Computed values

reaction Si(SiH3)(OH)2-SiH3 + OH⁻ (Si-Si cleavage, aqueous, Si cluster model), 3 further explicit waters, etchant at 1 mol/L, associative path / ωB97M-V/SMD//B3LYP-D4 (remark: this method missed its lab check) / electronic energy of the entrance-channel complex relative to the separated-reactant asymptote -83.8 kJ mol⁻¹ / ΔE_elec of TS1 (Si-O formation) vs. separated reactants -44.1 kJ mol⁻¹ / relative electronic energy of the first intermediate (adduct, separated reactants = 0) -72.0 kJ mol⁻¹ / ΔEel(TS2, Si–Si cleavage) vs. separated reactants -66.0 kJ mol⁻¹ / ΔEel(separated reactants → IM2, bond broken and new group on the central atom) -91.1 kJ mol⁻¹ / ΔE(TS3, H transfer) relative to isolated reactants -74.2 kJ mol⁻¹